formula  symmetry  case  theory  work function [eV]
AuAl  Pnma  (100) surface, 6.2 Å film  GGA-PBEsol  4.4
TiPtSi<sub>2</sub>  Pmn2<sub>1</sub>, no. 31  (010)-oriented surface, t<sub>film</sub> = 16.7 Å  r2SCAN+SOC  4.0
Nb<sub>4</sub>VGe<sub>3</sub>  I4/mcm, no. 140  (101)-oriented surface, t<sub>film</sub> = 11.2 Å  N12  3.8
FeRh2Pt  I-4m2  (100) surface, 5.7 Å film  GGA-PBEsol  5.0